First-principles data

1. gaseous Hf(OH): PBE0-D3(BJ) (remark: spin-orbit coupling is treated only roughly) total dipole moment 1.02 D, highest occupied molecular orbital (HOMO) energy -4.40 eV, calculated HOMO-LUMO separation 3.01 eV, zero-point vibrational energy (ZPVE) 30.4 kJ/mol, molar entropy under standard conditions of pressure, 298 K 265 J/(mol K), harmonic wavenumber of the strongest infrared band 4003 1/cm
2. an isolated pair of neutral Be and Tl atoms, lowest electronic state found, positive if the Tl end is positive: scalar-relativistic r2SCAN net electric dipole at a pair distance of 0.45 Å -0.55 D, net electric dipole at a pair distance of 0.5 Å -0.57 D, net electric dipole at a pair distance of 0.6 Å -1.15 D, net electric dipole at a pair distance of 0.7 Å -1.34 D, net electric dipole at a pair distance of 0.8 Å -0.52 D, net electric dipole at a pair distance of 0.9 Å 0.02 D
3. gaseous Al(Me-amd)I2, Me-amd: N,N'-dimethylacetamidinate: PBE0-D3(BJ) permanent electric dipole moment 6.63 D, highest occupied molecular orbital energy -6.81 eV, calculated HOMO/LUMO gap, ΔE(H-L) 6.16 eV, zero-point vibrational energy (ZPVE) 352.5 kJ/mol, molar entropy in the standard state at 298 K 500 J/(mol K)
4. gaseous Dy(iPr-guan)3, from the crystal with space group P-1, 2 formula units per primitive cell: rev-vdW-DF2 total dipole moment 0.03 D, harmonic frequency of the softest vibrational mode 31 1/cm, average dysprosium–nitrogen bond length 2.381 Å
5. isolated neutral Na–Br atom pair, μ < 0 if Br is δ−, lowest-energy electronic solution found: scalar-relativistic r2SCAN net electric dipole at a pair distance of 1.8 Å -6.55 D, net electric dipole at a pair distance of 2 Å -7.15 D
6. gaseous Pt(PF3), name: (trifluorophosphine)platinum: ωB97M-V without VV10//ωB97X-D3(BJ) total dipole moment 2.54 D
7. gaseous Ti2(C4H10Se2)Cl8 (C4H10Se2 has SMILES CC[Se][Se]CC), from the crystal with space group P3121, 3 formula units per primitive cell: rev-vdW-DF2 total dipole moment 8.00 D, harmonic frequency of the softest vibrational mode 21 1/cm, average titanium–chlorine bond length 2.321 Å, average titanium–selenium bond length 2.878 Å
8. gaseous GaMe2(nPr): PBE0-D3(BJ) total dipole moment 0.20 D, highest occupied molecular orbital (HOMO) energy -6.99 eV, calculated HOMO-LUMO separation 6.48 eV, zero-point vibrational energy (ZPVE) 430.8 kJ/mol, molar entropy under standard conditions of pressure, 298 K 431 J/(mol K), harmonic wavenumber of the strongest infrared band 776 1/cm
9. gaseous Rh(MeCp), name: (methylcyclopentadienyl)rhodium: ωB97M-V without VV10//ωB97X-D3(BJ) total dipole moment 1.51 D
10. gaseous SeI: PBE0-D3(BJ) (remark: spin-orbit coupling is treated only roughly) total dipole moment 0.40 D, highest occupied molecular orbital (HOMO) energy -6.52 eV, calculated HOMO-LUMO separation 2.12 eV, zero-point vibrational energy (ZPVE) 1.7 kJ/mol, molar entropy under standard conditions of pressure, 298 K 264 J/(mol K), harmonic wavenumber of the strongest infrared band 281 1/cm
11. isolated neutral Al–Os atom pair, μ < 0 if Os is δ−, lowest-energy electronic solution found: scalar-relativistic r2SCAN net electric dipole at a pair distance of 2 Å 1.16 D, net electric dipole at a pair distance of 2.2 Å 1.13 D
12. isolated neutral F–Cd atom pair, μ < 0 if Cd is δ−, lowest-energy electronic solution found: scalar-relativistic r2SCAN net electric dipole at a pair distance of 0.2 Å -1.64 D, net electric dipole at a pair distance of 0.25 Å -1.09 D, net electric dipole at a pair distance of 0.3 Å -1.38 D, net electric dipole at a pair distance of 0.35 Å -2.87 D, net electric dipole at a pair distance of 0.4 Å -3.14 D, net electric dipole at a pair distance of 0.45 Å -1.52 D
13. isolated neutral Al–La atom pair, μ < 0 if La is δ−, lowest-energy electronic solution found: scalar-relativistic r2SCAN net electric dipole at a pair distance of 1.2 Å 4.73 D, net electric dipole at a pair distance of 1.3 Å 4.30 D, net electric dipole at a pair distance of 1.4 Å 4.75 D, net electric dipole at a pair distance of 1.5 Å 5.20 D, net electric dipole at a pair distance of 1.6 Å 5.58 D, net electric dipole at a pair distance of 1.8 Å 5.98 D
14. gaseous [AlH2Me]2: PBE0-D3(BJ) total dipole moment 0.01 D, highest occupied molecular orbital (HOMO) energy -8.07 eV, calculated HOMO-LUMO separation 7.52 eV, zero-point vibrational energy (ZPVE) 267.2 kJ/mol, molar entropy under standard conditions of pressure, 298 K 366 J/(mol K), harmonic wavenumber of the strongest infrared band 1462 1/cm
15. gaseous InF3(PMe3): PBE0-D3(BJ) total dipole moment 9.28 D, highest occupied molecular orbital (HOMO) energy -8.53 eV, calculated HOMO-LUMO separation 7.38 eV, zero-point vibrational energy (ZPVE) 313.5 kJ/mol, molar entropy under standard conditions of pressure, 298 K 491 J/(mol K), harmonic wavenumber of the strongest infrared band 576 1/cm
16. gaseous Si(OMe)3(OiPr), name: isopropoxytrimethoxysilane: ωB97M-V without VV10//ωB97X-D3(BJ) total dipole moment 0.29 D